First-principles data

| formula | symmetry | case | functional | remark | result |
|---|---|---|---|---|---|
| Nb₂S | P4/nmm | +1% axial strain in the [110] direction | rVV10 | - | electronic density of states near the Fermi level (within about 0.2 eV) 0.691 states/eV per atom; strain-induced change in total energy 1.212 meV per atom; σ_uniaxial (tensile > 0) 2.233 GPa |
| CoAl (cobalt monoaluminide) | P4/mmm | - | DFT (r2SCAN) | - | electronic density of states near the Fermi level (within about 0.2 eV) 0.387 states/eV per atom; average electron speed at the Fermi level 2.969 10⁵ m/s; direction-averaged Drude plasma frequency 3.830 eV; unscreened plasma energy in the basal plane 3.798 eV; ρ0λ averaged over transport directions 19.39 10⁻¹⁶ Ω m²; basal-plane ρλ 19.72 10⁻¹⁶ Ω m² |
| Ta₂NbGe₂ | P4/mbm | - | hybrid DFT (HSE06) | - | electronic density of states near the Fermi level (within about 0.2 eV) 0.423 states/eV per atom |
| Hf₂TiMnAl₃ | P6mm | +2% axial strain in the [112̄0] direction | r2SCAN+rVV10 | doubtful | electronic density of states near the Fermi level (within about 0.2 eV) 0.465 states/eV per atom; spin polarization ratio near the Fermi energy 36.69 %; largest atomic spin magnetic moment 3.407 μ_B; strain-induced change in total energy 3.615 meV per atom; σ_uniaxial (tensile > 0) 3.362 GPa |
| TiPt2Se4Te2 | P-3m1 | +2% uniaxial strain along [11-20] | r2SCAN+D3(BJ) | - | electronic density of states near the Fermi level (within about 0.2 eV) 0.305 states/eV per atom; spin polarization ratio near the Fermi energy 65.34 %; largest atomic spin magnetic moment 0.293 μ_B; strain-induced change in total energy 3.019 meV per atom; σ_uniaxial (tensile > 0) 2.079 GPa |
| Sr₂PdZn | R3m | - | DFT-PBEsol | - | electronic density of states near the Fermi level (within about 0.2 eV) 0.611 states/eV per atom; average electron speed at the Fermi level 4.898 10⁵ m/s |
| WMo₃Ru₄ | P6̄m2 | - | DFT-PBEsol | - | electronic density of states near the Fermi level (within about 0.2 eV) 0.880 states/eV per atom; arithmetic mean of the Voigt and Reuss shear moduli 130.4 GPa; Young's modulus E in the Hill approximation 343.0 GPa; elastic stiffness c11 479.7 GPa; elastic stiffness c12 258.3 GPa; elastic stiffness c13 179.5 GPa |
| cubic Laves phase NbCr₂ | - | +1% (001) biaxial strain | HISS | - | electronic density of states near the Fermi level (within about 0.2 eV) 0.486 states/eV per atom; strain-induced change in total energy -4.552 meV per atom; avg. in-plane stress (+ = tension) -7.729 GPa |